ordered CdSe₀.₁₂₅Te₀.₈₇₅ [Pmm2] / M08-SO / median energy of the optical transitions: 6.297 eV
Ba2Sr2SnS5 [Cm] / TASK / median energy of the optical transitions: 6.596 eV
AgCu2PS4 [Pmn21] / DFT-PBEsol / median energy of the optical transitions: 4.181 eV
cubic tin dioxide [Pa3̄] / TPSS / median energy of the optical transitions: 7.602 eV
TeSe₃O₈ [Pm] / GW (G0W0 from r2SCAN) / median energy of the optical transitions: 8.555 eV
Cs₂RbNa₁₅As₆ [P31m] / hybrid DFT (HSE06) / median energy of the optical transitions: 3.153 eV
Li₂ZnSiS₄ [C2] / DD-RSH-CAM / median energy of the optical transitions: 8.643 eV
ordered Ga₀.₄Al₀.₆P [Cm] / SCAN / median energy of the optical transitions: 5.082 eV
SrAg₂GeS₄ [I222] / evGW0@r2SCAN / median energy of the optical transitions: 6.689 eV
LaLuW₃O₁₂ [Cc] / DFT-PBEsol / median energy of the optical transitions: 7.656 eV / energy of mixing from La2W3O12 and Lu2W3O12 in the C2/c structure: 8.797 meV/atom
Cs2MgZnAg2S4 [C222] / DFT-PBEsol / median energy of the optical transitions: 5.588 eV / energy of mixing from CsMgAgS2 and CsZnAgS2 in the Cmme structure: -2.202 meV/atom
ordered Sc₀.₇₅Ga₀.₂₅N [P4̄3m] / DFT (r2SCAN) / median energy of the optical transitions: 6.143 eV / energy of mixing from ScN and GaN in the F-43m structure: 67.29 meV/atom
Sr₂MgH₆ [P3̄m1] / DFT-PBEsol / median energy of the optical transitions: 5.671 eV
ZnHgV2O7 [C2] / mBJ / median energy of the optical transitions: 6.271 eV
OsIn₃ [P4₂/mnm] / TM / median energy of the optical transitions: 2.802 eV
LiCaSb [Pnma] / v2-sregTM / median energy of the optical transitions: 3.353 eV
bismuth indate [Pna2₁] / hybrid DFT (HSE06) / median energy of the optical transitions: 7.344 eV
Ge8Se2TeS5 [Cm] / GW (G0W0 from HSE06) (remark: doubtful) / median energy of the optical transitions: 1.980 eV
La₂SSe₂ [Cmcm] / DFT-PBEsol / median energy of the optical transitions: 4.592 eV
Cd8ZrTi3O16 [P2] / hybrid DFT (HSE06) / median energy of the optical transitions: 7.994 eV
ordered HfTi₂Si₀.₅Ge₀.₅O₈ [Immm] / PBEsol0 / median energy of the optical transitions: 9.302 eV
ordered Au₂Si₀.₅Ge₀.₅O₃ [P1] / M05 / median energy of the optical transitions: 8.667 eV
Rb10CuAuO4Te2 [I4/mmm] / hybrid DFT (HSE06) / median energy of the optical transitions: 7.254 eV
Cs2NiBrCl5 [I4mm], I substituting for Cl (site 1 of 2), 20% I / LAK / median energy of the optical transitions: 3.167 eV
BaAlSiH [P3m1] / HSE06+BSE / median energy of the optical transitions: 2.972 eV
Sr₈SnPbO₁₂ [R3̄] / DFT-PBEsol / median energy of the optical transitions: 7.784 eV / energy of mixing from Sr4SnO6 and Sr4PbO6 in the R-3c structure: 0.507 meV/atom
MgTe [Fm-3m] / r2SCAN+rVV10 / median energy of the optical transitions: 4.894 eV
Al2AsN [Cm] / PBE0 / median energy of the optical transitions: 6.606 eV
CsHg₂TlTe₂Se₂ [C2] / LAK / median energy of the optical transitions: 3.750 eV / energy of mixing from CsHg2TlTe4 and CsHg2TlSe4 in the I222 structure: 9.675 meV/atom
calcium monophosphide [P6̄2m] / BEEF-vdW / median energy of the optical transitions: 4.070 eV
Te₃SeO₈ [Pm] / GW (G0W0 from r2SCAN) / median energy of the optical transitions: 8.185 eV
ordered Mg₀.₅Zn₀.₅HfN₂ [C2] / DFT (r2SCAN) / median energy of the optical transitions: 6.665 eV / energy of mixing from ZnHfN2 and MgHfN2 in the I-42d structure: 0.781 meV/atom